Simulation summary

At the r2SCAN+U level, MnPtSbO6 (Pc) shows an effective mass of electrons of 1.50 m0. According to r2SCAN+rVV10, C$_{4}$H$_{5}$N$_{3}$O$_{5}$ (P$\bar{1}$) has an effective mass of electrons of 6.10 m0. At the r2SCAN meta-GGA level, ErSrF$_{5}$ (C2/c) shows an effective mass of electrons of 0.73 m0. At the r2SCAN+rVV10 level, TiP$_{2}$Se$_{6}$ (R3) shows an effective mass of electrons of 2.90 m0. At the r2SCAN meta-GGA level, Nb$_{2}$Ba$_{4}$O$_{9}$ (P6$_{3}$/m) shows an effective mass of electrons of 1.20 m0. According to r2SCAN+rVV10, LiBaLaSe3 (Cmcm) has an effective mass of electrons of 0.53 m0. At the r2SCAN+rVV10 level, Bi4CdS7 (Cm) shows an effective mass of electrons of 0.29 m0. At the r2SCAN+rVV10 level, C$_{20}$H$_{17}$NO$_{8}$S$_{2}$ (P1) shows an effective mass of electrons of 27.00 m0. According to r2SCAN meta-GGA, NiBaIO$_{6}$ (P312) has an effective mass of electrons of 4.70 m0. At the r2SCAN meta-GGA level, Pt$_{4}$TiZr$_{2}$Sb$_{4}$ (I$\bar{4}$2m) shows an effective mass of electrons of 0.38 m0. According to r2SCAN+rVV10, Sr$_{9}$As$_{4}$S$_{15}$ (R3m) has an effective mass of electrons of 0.99 m0. At the r2SCAN meta-GGA level, AuNa$_{3}$K$_{2}$O$_{4}$ (C2/m) shows an effective mass of electrons of 0.57 m0. At the r2SCAN+rVV10 level, C6H5AgN2S (P212121) shows an effective mass of electrons of 9.50 m0. According to r2SCAN meta-GGA, KAc(SO4)2 (P-1) has an effective mass of electrons of 0.52 m0. According to r2SCAN+U, AlCeK$_{2}$Si$_{4}$O$_{12}$ (C2/c) has an effective mass of electrons of 49.00 m0. At the r2SCAN+U level, Li2NiO2 (Immm) shows an effective mass of electrons of 1.50 m0. At the r2SCAN meta-GGA level, AcAgO2 (P63/mmc) shows an effective mass of electrons of 0.66 m0. At the r2SCAN+rVV10 level, NbOIBr$_{2}$ (C2) shows an effective mass of electrons of 5.20 m0. According to r2SCAN meta-GGA, BaIrO4 (P-1) has an effective mass of electrons of 19.00 m0. At the r2SCAN+U+rVV10 level, TiCl$_{2}$F (Immm) shows an effective mass of electrons of 2.20 m0. At the r2SCAN+U+rVV10 level, MnCuKCl$_{6}$ (C2) shows an effective mass of electrons of 6.60 m0. At the r2SCAN+U level, Mn$_{2}$Fe$_{3}$NbP$_{6}$O$_{24}$ (R3) shows an effective mass of electrons of 33.00 m0. At the r2SCAN+rVV10 level, Sr$_{2}$BaCs$_{3}$Br$_{9}$ (P$\bar{3}$m1) shows an effective mass of electrons of 0.41 m0. According to r2SCAN meta-GGA, Ag$_{2}$BaF$_{8}$ (I422) has an effective mass of electrons of 9.10 m0. At the r2SCAN meta-GGA level, Ag$_{2}$Na$_{3}$SbO$_{6}$ (C2/m) shows an effective mass of electrons of 11.00 m0. According to r2SCAN+rVV10, PdHg$_{2}$Rb$_{2}$Br$_{8}$ (C2/m) has an effective mass of electrons of 1.70 m0. At the r2SCAN meta-GGA level, T2-MgAl2C2 (P-3m1) shows an effective mass of electrons of 0.38 m0. At the r2SCAN meta-GGA level, LaMg2ZnP3 (P63/mmc) shows an effective mass of electrons of 0.51 m0. According to r2SCAN+rVV10, Sn$_{2}$ICl$_{3}$ (C2/m) has an effective mass of electrons of 0.58 m0. According to r2SCAN+U+rVV10, CrPbRbCl$_{6}$ (P312) has an effective mass of electrons of 15.00 m0. At the r2SCAN+rVV10 level, germanium monoxide (Pca2$_{1}$) shows an effective mass of electrons of 0.95 m0. At the r2SCAN meta-GGA level, NbSb$_{3}$P$_{6}$O$_{24}$ (R3) shows an effective mass of electrons of 0.78 m0.